Simulation summary

asymmetric 52.2° grain boundary (5 -11 3)/(-5 -9 7) (Σ31) in fcc Rh | r²SCAN | radius of the largest interstitial hole, to the nearest nucleus 2.09 Å
Σ11 (110) twist grain boundary in bcc Ta | r²SCAN | radius of the largest interstitial hole, to the nearest nucleus 2.10 Å